DFT results

PET-OMat-S (machine-learned potential) gives SrRhIrGe2 (I-4m2, No. 119) a C44 of 56.17 GPa, a Voigt-Reuss-Hill Poisson ratio ν_VRH of 0.235, a longitudinal sound velocity v_l (polycrystalline) of 4.176 km s⁻¹, an isotropic aggregate V_S of 2.459 km s⁻¹ and an elastic-constant Debye temperature T_D of 301.2 K. AM05 gives TaNiAs (P63/mmc) a volume of 14.2 Å³/atom. BEEF-vdW gives ScNb2B6 (P6/mmm) a lowest zone-center optical phonon frequency (negative if imaginary) of 231.9 cm⁻¹. LDA predicts that SiTe2 (I-42d) (+1.6% uniaxial strain along [001]) (remark: doubtful: it relaxed to a cell whose proportions differ from the given one's by over 8%) has an E_strained − E_unstrained of 0.150 meV per atom and a uniaxial stress σ (positive in tension) of 0.052 GPa.